Calculated properties

Within HSE06 on r2SCAN+rVV10 geometries, a freestanding Hf0.5Zr0.5O2 membrane with (011) faces and 5 cation layers, derived from the monoclinic P21/c polymorph (Hf and Zr ordered on alternating planes, unpassivated) (remark: not checked against measurements; the k-mesh can miss a band edge) is found to have an ionisation potential referenced to the higher of the two faces' vacuum levels of 7.18 eV, an ionization energy of the surface with the lower vacuum level of 6.76 eV, an E_EA on the high-vacuum-level side of the film of 2.13 eV, a χ (surface with lower E_vac) of 1.71 eV and a calculated band gap (counting any surface states) of 5.06 eV. a freestanding ZrO2 membrane with (100) faces and 5 cation layers, derived from the monoclinic P21/c polymorph (clean surface) was studied in r2SCAN+rVV10 (remark: not checked against measurements; the k-mesh can miss a band edge), where its ionisation potential referenced to the higher of the two faces' vacuum levels equals 7.47 eV, its ionization energy of the surface with the lower vacuum level equals 7.20 eV, its E_EA on the high-vacuum-level side of the film equals 3.51 eV, its χ (surface with lower E_vac) equals 3.24 eV and its calculated band gap (counting any surface states) equals 3.96 eV. Within r2SCAN+rVV10, a free-standing (010) film of 6 cation layers cut from antipolar orthorhombic (Pbca) HfO2 (indexed on a 10.0 × 5.2 × 5.0 Å cell, at +3% biaxial strain, bare) (remark: the same calculation in HSE06 missed its lab check; the k-mesh can miss a band edge) is found to have an average bulk-referenced IP of the two surfaces of 8.43 eV. an isolated Al2O3(001) slab of 6 cation layers built from the θ phase (C2/m) (indexed using lattice parameters 11.8, 2.9 and 5.6 Å, 2×1 simulation cell, 2 H2O per 34 Å² added to each of the two surfaces) was studied in r2SCAN+rVV10 (remark: not checked against measurements; sensitive to the arrangement of H; the k-mesh can miss a band edge), where its mean ionization potential (IP) of the top and bottom surfaces equals 7.00 eV, its electron affinity referenced to the mean vacuum level of the two surfaces equals 1.32 eV and its calculated band gap (counting any surface states) equals 5.67 eV. Within r2SCAN+rVV10, a free-standing (111) film of 5 cation layers cut from brookite (Pbca) TiO2 (indexed on a 9.2 × 5.4 × 5.1 Å cell, bare) (remark: the same calculation in HSE06 missed its lab check; the k-mesh can miss a band edge) is found to have an average bulk-referenced IP of the two surfaces of 7.62 eV. Within one-shot HSE06 on r2SCAN+rVV10 orbitals and geometries, a substrate-free film of 6 cation layers cut parallel to (10-10) from a wurtzite-type GaN crystal (P63mc) (under +2% biaxial strain, clean surfaces) (remark: not checked against measurements; the k-mesh can miss a band edge) is found to have a mean ionization potential (IP) of the top and bottom surfaces of 6.46 eV, an electron affinity referenced to the mean vacuum level of the two surfaces of 3.57 eV and a calculated band gap (counting any surface states) of 2.89 eV. Within r2SCAN+rVV10, a free-standing rock-salt (Fm-3m) AlN(100) slab with 8 cation layers (clean surface) (remark: the same calculation in HSE06 missed its lab check; the k-mesh can miss a band edge) is found to have an average bulk-referenced IP of the two surfaces of 4.84 eV. Within one-shot HSE06 on r2SCAN+rVV10 orbitals and geometries, a free-standing rock-salt (Fm-3m) MgO(100) slab with 8 cation layers (2×2 cell, with 2 × (O replaced by 2 F) on each face per 35 Å² cell) (remark: this method missed its lab check; the k-mesh can miss a band edge) is found to have an average bulk-referenced IP of the two surfaces of 7.29 eV.